At the DFT-HSE06 level, C on the O site (C_O) in monoclinic HfO₂ (P2₁/c) (3-coordinate O site, mean O–Hf bond length 2.08 Å, spin-only moments 0 μB (charge +4) and 1 μB (charge +3), charge +4 in a higher-lying local minimum) (remark: it has rearranged away from the named sites; such energies were too low in their lab check) shows an E_em^vert (e⁻ capture, initial q = +4) of 1.96 eV and a vertical absorption energy for exciting an electron from the defect at charge +3 to the conduction band of 4.68 eV.